zinc-blende SiC, cobalt substitutional on silicon, 1 × 10²⁰ cm⁻³ neutral defects, each with 1 unpaired spin, at 300 K within the RTA; PBEsol (partly with r²SCAN force constants) + T-matrix and Boltzmann transport (remark: the same calculation in r2SCAN missed its lab check; leaves out scattering by the defect's spin or reorientation; rough, as its spin state depends on the k-points; rough, as an atom is too loosely held to be harmonic); phonon frequency at 50% thermal conductivity accumulation: 8.7 THz; phonon mean free path ℓ at which the normalised accumulated κ is 50%: 40 nm